PET-MAD-S 1.6 (machine-learned potential) run on monoclinic Pd₂InF₈ in No. 12, uniaxial strain ε = -0.5% along [010] finished: lowest zone-centre optic mode frequency (negative when imaginary) = 67.15 cm^-1
PET-OMat-S (machine-learned potential) run on trigonal CdHg₂STe₂ in No. 156 finished: lowest zone-centre optic mode frequency (negative when imaginary) = 19.09 cm^-1, mean κ_lat (T = 300 K) = 0.694 W/(m K), in-plane (⊥ c) lattice thermal conductivity at room temperature = 0.737 W/(m K), c-axis phonon thermal conductivity κ_ph at room temperature = 0.607 W/(m K), direction-averaged lattice contribution to the thermal conductivity at room temperature with every element isotopically pure = 0.696 W/(m K)
r2SCAN run on triclinic Cu₂ZnSnS₃Se in No. 1, +2% axial strain along [010] at fixed cross-section finished: lowest zone-centre optic mode frequency (negative when imaginary) = 70.42 cm^-1
r2SCAN run on orthorhombic B₄PAsSb₂ in No. 25 finished: lowest zone-centre optic mode frequency (negative when imaginary) = 114.1 cm^-1, mean κ_lat (T = 300 K) = 149.3 W/(m K), direction-averaged lattice contribution to the thermal conductivity at room temperature with every element isotopically pure = 185.9 W/(m K)